According to LAK on r2SCAN geometries, an In atom (neighbours O at 2.13, 2.19, 2.20, 2.23 and 2.32 Å; nearest metal In at 3.06 Å; 1.85 Å from the defect) with the most spin in its sphere at an O vacancy (charge +1; the missing O was bonded to 3 In; nearest metals In at 1.9 Å, In at 2.0 Å, In at 2.1 Å, In at 3.5 Å and In at 3.8 Å) in amorphous In-Zn oxide (In:Zn = 5:1) (remark: a learned potential made the glass; it may ionize in a larger cell; this form is never the stable one in HSE06) has a local s spin magnetization inside the PAW sphere of 0.046 electrons, a l = 1 projected spin population in the atom's PAW augmentation sphere of 0.035 electrons and a l = 2 spin population in the atom's PAW augmentation sphere of 0.007 electrons. At the HSE06 on r2SCAN geometries level, a Ga atom (neighbours O at 1.89, 1.94, 1.99 and 2.04 Å; nearest metal Ga at 2.94 Å; 2.64 Å from the defect) with the most spin in its sphere at an O vacancy holding one H (charge 0; as H on metal; the missing O was bonded to 3 Ga; nearest metals Ga at 1.8 Å, Ga at 2.0 Å, Ga at 2.6 Å, Ga at 2.7 Å and Ga at 3.0 Å) in Ga₂O₃ (amorphous) (remark: a learned potential made the glass; it may ionize in a larger cell; this form is never the stable one in HSE06) shows a local s spin magnetization inside the PAW sphere of 0.147 electrons, a l = 1 projected spin population in the atom's PAW augmentation sphere of 0.074 electrons and a l = 2 spin population in the atom's PAW augmentation sphere of 0.010 electrons. According to LAK on r2SCAN geometries, an O atom (neighbours Zn at 1.98 Å (which has 4 O), In at 2.10 Å (6 O), In at 2.13 Å (6 O), In at 2.51 Å (6 O); H at 2.16 Å; 2.16 Å from the defect) at interstitial H (charge 0; as H on metal; nearest metals Zn at 1.7 Å, In at 2.2 Å, Zn at 2.3 Å, In at 2.6 Å and Zn at 2.9 Å) in amorphous indium-zinc oxide (1:1 In:Zn) (remark: a learned potential made the glass; the structure isn't a minimum in HSE06; this form is never the stable one in HSE06) has a local s spin magnetization inside the PAW sphere of 0.004 electrons and a l = 1 projected spin population in the atom's PAW augmentation sphere of 0.137 electrons. At the HSE06 on r2SCAN geometries level, a Zn atom (neighbours O at 1.89, 2.00, 2.01 and 2.02 Å; nearest metal Zn at 2.82 Å; 2.85 Å from the defect) at interstitial H (charge 0; as H on metal; nearest metals Zn at 1.7 Å, Zn at 1.7 Å, Zn at 2.5 Å, Zn at 2.9 Å and Zn at 3.0 Å) in amorphous indium-zinc oxide (1:5 In:Zn) (remark: a learned potential made the glass; the structure isn't a minimum in HSE06; this form is never the stable one in HSE06) shows a local s spin magnetization inside the PAW sphere of -0.002 electrons, a l = 1 projected spin population in the atom's PAW augmentation sphere of -0.002 electrons and a l = 2 spin population in the atom's PAW augmentation sphere of 0.001 electrons. At the LAK on r2SCAN geometries level, an O atom (neighbours Ga at 1.93 Å (which has 5 O), In at 2.04 Å (5 O), In at 2.05 Å (5 O); 2.11 Å from the defect) at an O vacancy (charge +1; the missing O was bonded to 3 In; nearest metals In at 2.0 Å, In at 2.1 Å, In at 2.5 Å, Ga at 3.4 Å and In at 3.4 Å) in amorphous indium-gallium oxide (1:1 In:Ga) (remark: a learned potential made the glass; this form is never the stable one in HSE06) shows a local s spin magnetization inside the PAW sphere of 0.005 electrons and a l = 1 projected spin population in the atom's PAW augmentation sphere of 0.046 electrons. At the HSE06 on r2SCAN geometries level, a Ga atom (neighbours O at 1.84, 1.84 and 1.89 Å; H at 1.97 Å; nearest metal Ga at 2.85 Å; 1.79 Å from the defect) at an O vacancy holding one H (charge 0; as H on metal; the missing O was bonded to 3 Ga; nearest metals Ga at 1.8 Å, Ga at 1.8 Å, Ga at 2.0 Å, Ga at 3.5 Å and Zn at 3.5 Å) in amorphous In-Ga-Zn oxide (In:Ga:Zn = 1:3:2) (remark: a learned potential made the glass; it may ionize in a larger cell; this form is never the stable one in HSE06) shows a local s spin magnetization inside the PAW sphere of 0.035 electrons, a l = 1 projected spin population in the atom's PAW augmentation sphere of 0.037 electrons and a l = 2 spin population in the atom's PAW augmentation sphere of 0.015 electrons. At the HSE06 on r2SCAN geometries level, an In atom (neighbours O at 2.10, 2.12, 2.16, 2.18 and 2.41 Å; nearest metal In at 3.27 Å; 3.98 Å from the defect) at an O vacancy (charge +1; the missing O was bonded to 4 In; nearest metals In at 1.7 Å, In at 2.4 Å, In at 2.5 Å, In at 2.8 Å and Zn at 3.6 Å) in amorphous indium-zinc oxide (2:1 In:Zn) (remark: a learned potential made the glass; it may ionize in a larger cell; this form is never the stable one in HSE06) shows a local s spin magnetization inside the PAW sphere of 0.005 electrons, a l = 1 projected spin population in the atom's PAW augmentation sphere of 0.001 electrons and a l = 2 spin population in the atom's PAW augmentation sphere of 0.002 electrons. According to HSE06 on r2SCAN geometries, a Zn atom (neighbours O at 1.90, 1.95, 2.05 and 2.07 Å; nearest metal Zn at 2.83 Å; 4.55 Å from the defect) at an O vacancy (charge +1; the missing O was bonded to 1 In, 2 Ga and 1 Zn; nearest metals Ga at 1.7 Å, Zn at 2.2 Å, In at 2.6 Å, Ga at 2.8 Å and Ga at 3.1 Å) in a-InGaZnO (In:Ga:Zn = 1:3:6) (remark: a learned potential made the glass; this form is never the stable one in HSE06) has a local s spin magnetization inside the PAW sphere of 0.004 electrons, a l = 1 projected spin population in the atom's PAW augmentation sphere of 0.002 electrons and a l = 2 spin population in the atom's PAW augmentation sphere of 0.001 electrons. According to HSE06 on r2SCAN geometries, an In atom (neighbours O at 2.15, 2.16, 2.19, 2.19, 2.26 and 2.35 Å; nearest metal In at 3.30 Å; 4.85 Å from the defect) at an O vacancy (charge +1; the missing O was bonded to 1 In, 1 Ga and 2 Zn; nearest metals In at 1.7 Å, Ga at 2.0 Å, Zn at 2.3 Å, Zn at 2.6 Å and Ga at 3.5 Å) in non-crystalline InGaZnO₄ formed by cooling at 3 kelvin per picosecond (remark: a learned potential made the glass; this form is never the stable one in HSE06) has a local s spin magnetization inside the PAW sphere of 0.002 electrons, a l = 1 projected spin population in the atom's PAW augmentation sphere of 0.000 electrons and a l = 2 spin population in the atom's PAW augmentation sphere of 0.000 electrons. According to HSE06 on r2SCAN geometries, a Ga atom (neighbours O at 1.87, 1.93, 1.98 and 2.02 Å; H at 1.79 Å; nearest metal Ga at 2.83 Å; 1.74 Å from the defect) at an O vacancy holding one H (charge 0; as H on metal; the missing O was bonded to 3 Ga; nearest metals Ga at 1.7 Å, Ga at 1.7 Å, Ga at 2.0 Å, Ga at 3.3 Å and Zn at 3.4 Å) in amorphous gallium-zinc oxide (2:1 Ga:Zn) (remark: a learned potential made the glass; this form is never the stable one in HSE06) has a local s spin magnetization inside the PAW sphere of 0.005 electrons, a l = 1 projected spin population in the atom's PAW augmentation sphere of 0.013 electrons and a l = 2 spin population in the atom's PAW augmentation sphere of 0.010 electrons. According to r2SCAN, an In atom (neighbours O at 2.10, 2.16, 2.18, 2.19, 2.20 and 2.34 Å; nearest metal Zn at 3.11 Å; 3.91 Å from the defect) at interstitial H (charge 0; as H on metal; nearest metals Zn at 1.7 Å, In at 1.8 Å, Zn at 2.7 Å, Ga at 3.3 Å and In at 3.4 Å) in a-InGaZnO (In:Ga:Zn = 1:1:2) (remark: a learned potential made the glass; the structure isn't a minimum in HSE06; this form is never the stable one in HSE06) has a local s spin magnetization inside the PAW sphere of -0.004 electrons, a l = 1 projected spin population in the atom's PAW augmentation sphere of -0.003 electrons and a l = 2 spin population in the atom's PAW augmentation sphere of 0.003 electrons. According to r2SCAN, an O atom (neighbours Ga at 1.92 Å (which has 5 O), Zn at 2.01 Å (4 O), In at 2.15 Å (6 O); 2.89 Å from the defect) at an O vacancy (charge +1; the missing O was bonded to 1 In, 1 Ga and 1 Zn; nearest metals In at 1.5 Å, Zn at 2.1 Å, Zn at 2.8 Å, Ga at 3.2 Å and Ga at 3.4 Å) in amorphous In-Ga-Zn oxide (In:Ga:Zn = 4:2:3) (remark: a learned potential made the glass; this form is never the stable one in HSE06) has a local s spin magnetization inside the PAW sphere of 0.006 electrons and a l = 1 projected spin population in the atom's PAW augmentation sphere of 0.052 electrons. According to HSE06 on r2SCAN geometries, a Ga atom (neighbours O at 1.84, 1.85, 1.85 and 1.96 Å; nearest metal Ga at 3.04 Å; 4.51 Å from the defect) at an O vacancy (charge +1; the missing O was bonded to 3 Ga; nearest metals Ga at 1.6 Å, Ga at 2.0 Å, Ga at 2.1 Å, Zn at 3.1 Å and Ga at 3.1 Å) in amorphous Ga-Zn oxide (Ga:Zn = 5:1) (remark: a learned potential made the glass; this form is never the stable one in HSE06) has a local s spin magnetization inside the PAW sphere of 0.005 electrons, a l = 1 projected spin population in the atom's PAW augmentation sphere of 0.004 electrons and a l = 2 spin population in the atom's PAW augmentation sphere of 0.001 electrons. According to r2SCAN, an H atom (neighbours Ga at 1.57 Å (which has 4 O); nearest O at 2.29 and 2.64 Å) at an O vacancy holding one H (charge 0; as H on metal; the missing O was bonded to 1 In and 2 Ga; nearest metals In at 1.7 Å, Ga at 1.8 Å, In at 2.7 Å, Ga at 2.8 Å and Ga at 3.3 Å) in a-InGaZnO (In:Ga:Zn = 1:2:1) (remark: a learned potential made the glass; it may ionize in a larger cell; this form is never the stable one in HSE06) has a local s spin magnetization inside the PAW sphere of 0.005 electrons. According to LAK on r2SCAN geometries, an In atom (neighbours O at 2.05, 2.13, 2.16, 2.19 and 2.22 Å; nearest metal Zn at 3.05 Å; 3.3 Å from the defect) at interstitial H (charge 0; as H on metal; nearest metals Zn at 1.7 Å, In at 2.2 Å, Zn at 2.3 Å, Zn at 2.7 Å and In at 3.2 Å) in amorphous indium-zinc oxide (1:2 In:Zn) (remark: a learned potential made the glass; the structure isn't a minimum in HSE06; this form is never the stable one in HSE06) has a local s spin magnetization inside the PAW sphere of -0.001 electrons, a l = 1 projected spin population in the atom's PAW augmentation sphere of -0.002 electrons and a l = 2 spin population in the atom's PAW augmentation sphere of 0.000 electrons. At the HSE06 on r2SCAN geometries level, an In atom (neighbours O at 2.08, 2.09, 2.12, 2.14 and 2.24 Å; nearest metal Zn at 3.12 Å; 4.13 Å from the defect) at an O vacancy (charge +1; the missing O was bonded to 1 In and 2 Ga; nearest metals Ga at 1.8 Å, In at 1.9 Å, Ga at 2.8 Å, Ga at 3.2 Å and Ga at 3.6 Å) in amorphous In-Ga-Zn oxide (In:Ga:Zn = 2:3:1) (remark: a learned potential made the glass; this form is never the stable one in HSE06) shows a local s spin magnetization inside the PAW sphere of -0.001 electrons, a l = 1 projected spin population in the atom's PAW augmentation sphere of -0.001 electrons and a l = 2 spin population in the atom's PAW augmentation sphere of 0.000 electrons.